- UReB3 (space group P63/mmc), +3.6% biaxial strain in the (0001) plane, other dimensions held: DFT-PBEsol lowest optical-branch frequency at the BZ center (negative for an imaginary mode) 117.6 cm⁻¹
- tetragonal Ca$_{2}$ScCu$_{4}$Ge$_{3}$ (space group #115): MACE-MPA-0 (machine-learned potential) lowest optical-branch frequency at the BZ center (negative for an imaginary mode) 62.11 cm⁻¹